DFT results

Calculations on Ba₂Eu₂Sb₂O (I4/mmm, No. 139) with r2SCAN+rVV10 yield a reflectance (450 nm) of 35 %, a reflectance (550 nm) of 32 %, a reflectance (633 nm) of 28 % and a reflectance (650 nm) of 27 %.